First-principles data

Task: estimate the rev-vdW-DF2 on r2SCAN+rVV10 geometries result for the reaction Si-O + H2O → Si-OH + H-O of one molecule with one Si-O bond in densified amorphous SiO2 (at one 1.62 Å bond picked for a low transition state, with the attacked Si bonded to 4 O, and the leaving O to 2 Si at an angle of 138° to the bond) (remark: barely checked against measurements; the glass is a bond-switching model; probably about 0.2 eV too low, to judge by coupled cluster on molecules).
Answer: ETS (vs. free gas + empty glass) 0.47 eV and activation energy Ea from the lowest-energy pre-reaction state at the bond 0.76 eV

Q: What does LAK on r2SCAN geometries give for an O atom (bonded to 1 In, 1 Ga and 1 Zn; 2.88 Å from the defect) at an O vacancy (charge +2; the missing O was bonded to 2 Ga and 1 Zn; nearest metals Ga at 1.9 Å, Zn at 1.9 Å, Ga at 2.0 Å, Zn at 3.2 Å and Zn at 3.3 Å) in a-InGaZnO₄ model prepared by cooling at 3 K/ps (remark: such values missed their lab check; a learned potential made the glass)?
A: The ¹⁷O QCC (C_Q) is 4.78 MHz.

Task: estimate the DFT-PBEsol result for a coherently strained 2 ML Pt overlayer on Ir(111) (remark: the added element's arrangement is assumed).
Answer: work function Φ 5.82 eV

Task: estimate the RPBE + dilute-defect thermodynamics result for Al₂Ti in Cmmm (off-stoichiometric with 0.2 at% extra Al, axes chosen so that a < b) (remark: the same calculation in r2SCAN missed its lab check on diffusion in compounds).
Answer: effective Arrhenius activation energy at 300 °C for vacancy-mechanism diffusion along [010] via V_Al, vacancy formation included 3.43 eV, effective Arrhenius activation energy at 300 °C for vacancy-mechanism diffusion along [010] via V_Ti, vacancy formation included 2.74 eV, Q_eff ∥ b (300 °C, Ti antisite-vacancy pair, formation + migration) 5.63 eV and Q_eff for Al interstitial-mediated diffusion, ∥ b, 300 °C (E_f + Em) 4.94 eV